DFT results

compound  symmetry  case  theory  remark  result
YbTa2O6  Pnma  (100)-oriented surface  DFT (r2SCAN)  may be polar  surface formation energy 1.67 J/m2
Ba3SiO5  I4/mcm  (112)-oriented surface  DFT (r2SCAN)  may be polar  surface formation energy 1.47 J/m2
ordered Cs2Ga0.5Al0.5Sb2  Pnma  -  DFT (r2SCAN)  -  V/N 43.8 Å^3/atom
NaCl-type PaN  -  -  DFT (r2SCAN)  -  net magnetic moment μ 0.00 Bohr magnetons per atom
SrDy2O4  Pnma  -  DFT (r2SCAN)  -  V/N 14.6 Å^3/atom
LiAg2VS4  Pmn21  -  hybrid DFT (HSE06)  -  theoretical E_g^dir 1.91 eV
Dy6ReO12  P2_1/c  -  DFT (r2SCAN)  -  V/N 13.3 Å^3/atom
GdCo3Ni2  P6/mmm  -  DFT (r2SCAN)  -  net magnetic moment μ 0.24 Bohr magnetons per atom
Se11S  P2  -  r²SCAN+rVV10  -  elastic shear modulus 11 GPa; elastic modulus (E) 28 GPa
IrBO3  R-3c  -  hybrid DFT (HSE06)  -  theoretical VBM–CBM gap 3.61 eV
TiPd3  I4/mmm  -  DFT (PBEsol)  -  lowest Drude plasma frequency in any crystal direction 3.65 eV; largest principal value of the plasma frequency tensor 4.26 eV; intraband plasma frequency for a-axis polarisation 3.65 eV; intraband plasma frequency for b-axis polarisation 3.65 eV; ω_p,c 4.26 eV; rms electron velocity at the Fermi level 3.96 10⁵ m/s
TiFe6Co  I4/mmm  -  DFT (r2SCAN)  -  net magnetic moment μ 1.87 Bohr magnetons per atom
Sr2RuC18H18Cl6  P-3  -  r²SCAN+rVV10  -  V/N 11.3 Å^3/atom
Be2Mn2Al3Rh5Se16  P2/m  -  DFT (r2SCAN)  -  V/N 20.1 Å^3/atom
Cd2ZnI6  P-31m  gap: G0W0, wavelength: 193, period: 100, width: 30, height: 150  r²SCAN with the gap of G0W0@r²SCAN, with independent particles  -  real part of the film's complex refractive index at 193 nm 2.36; extinction coefficient k of the film at 193 nm 0.76
BeGeN2  Pna2_1  (010)-oriented surface  DFT (r2SCAN)  -  surface formation energy 2.13 J/m2